First-principles data

H-transfer step from adsorbed CH3C(CH2)CH3 to the W(110) surface, CH3C(CH2)CH3* → CH3C(CH)CH3* + H* by optB88-vdW//rev-vdW-DF2 (remark: not checked against measurements) -> surface reaction energy ΔE, each adsorbate in its own cell -0.45 eV
amorphous SiO2 film surface with an areal OH density of 4.1/nm², reaction Ru(tmm)(CO)3 → Ru(tmm)(CO)2* + CO (Ru(tmm)(CO)3 = tricarbonyl(trimethylenemethane)ruthenium) at a full inhibitor layer of HCOOH (bound by HCOOH + OH* → CHO2* + H2O; 4.1 per nm²), 1.45 nm² cell by ωB97M-V//r2SCAN+rVV10 (remark: not checked against measurements; one patch of a glass that a learned potential made; the separated products may be too high; the slab has a lower form) -> reaction energy including product desorption, relative to the separated reactants 1.06 eV
the reaction SiH3OC(CH3)(CHC(CH3)(O))* → SiH2OC(CH3)(CHC(CH3)(O))* + H* on Co/Si-terminated CoSi(100) by RPBE//rev-vdW-DF2 (remark: not checked against measurements; a lower, chelated state may have been missed) -> surface reaction energy ΔE, each adsorbate in its own cell -0.39 eV
the reaction CH2C(CH)CH2* + O* → CH2C(C)CH2* + OH* on Ru(0001) by r2SCAN+rVV10//rev-vdW-DF2 (remark: not checked against measurements) -> surface reaction energy ΔE, each adsorbate in its own cell 0.43 eV
amorphous Ta2O5 film surface with an areal OH density of 4.7/nm², reaction [C2H5O]* + Hf(NMe2)4 → NMe2* + [C2H5O]Hf(NMe2)3 (Hf(NMe2)4 = tetrakis(dimethylamido)hafnium) at a full inhibitor layer of ethanol (bound by EtOH + OH* → C2H5O* + H2O; 4.7 per nm²), 1.27 nm² cell by optB88-vdW//r2SCAN+rVV10 (remark: not checked against measurements; one patch of a glass that a learned potential made; the slab has a lower form) -> reaction energy including product desorption, relative to the separated reactants -0.22 eV
CCCHCCC* → CCHCC* + C2* on Al/Ir-terminated IrAl(110) by r2SCAN+rVV10//rev-vdW-DF2 (remark: not checked against measurements) -> surface reaction energy ΔE, each adsorbate in its own cell -0.07 eV
amorphous Si2N2O with 1.7 NH2, 3.4 OH and 3.4 NH per nm², reaction N-H* + BCl3 → N-BCl2* + HCl, 1.18 nm² cell by rev-vdW-DF2//r2SCAN+rVV10 (remark: not checked against measurements; its edge-sharing tetrahedra may be unusually reactive; one patch of a glass that a learned potential made; the slab has a lower form) -> reaction energy including product desorption, relative to the separated reactants -0.40 eV
bond-breaking step that turns adsorbed CH3CH2CHC into adsorbed CH3CHCHC plus hydrogen adatom on Al/Ni-terminated NiAl(110) by optB88-vdW//rev-vdW-DF2 (remark: not checked against measurements) -> surface reaction energy ΔE, each adsorbate in its own cell 0.44 eV
CH2CHO* + O* -> CHCHO* + OH* on Mo (321) by r2SCAN+rVV10//rev-vdW-DF2 (remark: not checked against measurements) -> surface reaction energy ΔE, each adsorbate in its own cell 0.32 eV
SiHCH2CHCH2* → CH2CHCH2* + SiH* on Si-terminated IrSi(011) (b < a < c) by RPBE//rev-vdW-DF2 (remark: not checked against measurements) -> surface reaction energy ΔE, each adsorbate in its own cell -0.12 eV
H-covered GaN(0001) surface, reaction Ga(CH3)3(g) + H* → Ga(CH3)2* + CH4(g) (exchange with a surface group; the molecule's C atom bonds to the surface group's H atom, and the rest of the molecule stays on the surface) at a surface Ga atom, H on three top atoms in four, 1.05 nm² cell by rev-vdW-DF2//r2SCAN+rVV10 (remark: not checked against measurements; other bonds change too; the product isn't quite the equation's) -> E_rxn (separated products vs. separated reactants) 0.16 eV, reaction energy ΔE, separated reactants → adsorbed products (before desorption) 0.04 eV, product desorption energy 0.12 eV
GeO2 in the amorphous state, reaction Ge-O + H2O → Ge-OH + H-O of one molecule with one Ge-O bond, at one 1.76 Å bond picked as typical, with the attacked Ge bonded to 4 O, and the leaving O to 2 Ge at an angle of 126° to the bond by r2SCAN+rVV10 (remark: this method missed its lab check on reaction energies; a learned potential made the glass; other bonds change too) -> ΔE_rxn (vs. free molecule + empty glass, negative = favourable) -0.06 eV
loss of one H atom from adsorbed AlH(CH3)Cl to the surface, forming Al(CH3)Cl* and H*, on Al-terminated CuAl2(001) (θ phase) by r2SCAN+rVV10//rev-vdW-DF2 (remark: this method puts whole depositions too far uphill) -> surface reaction energy ΔE, each adsorbate in its own cell 0.39 eV
amorphous TiO2 film surface with an areal OH density of 4.1/nm², reaction O-[C3H9Si]* + HfCl4 → O-HfCl3* + [C3H9Si]Cl at a full inhibitor layer of (dimethylamino)trimethylsilane (bound by SiMe3(NMe2) + H* → SiC3H9* + C2H7N; 3.4 per nm²), 1.46 nm² cell by ωB97M-V//r2SCAN+rVV10 (remark: not checked against measurements; includes a rearrangement of the surface; one patch of a glass that a learned potential made) -> ΔE, separated reactants → adsorbed products -1.43 eV
elementary step C2H4* + * → CH2CH* + H* on tetragonal MoSi2(112) with Si termination by r2SCAN+rVV10//rev-vdW-DF2 (remark: not checked against measurements) -> surface reaction energy ΔE, each adsorbate in its own cell 0.21 eV
loss of one H atom from adsorbed CHNH2 to the surface, forming CHNH* and H*, on Si-terminated TiSi2 (C54) (111) by RPBE//rev-vdW-DF2 (remark: not checked against measurements) -> surface reaction energy ΔE, each adsorbate in its own cell -0.34 eV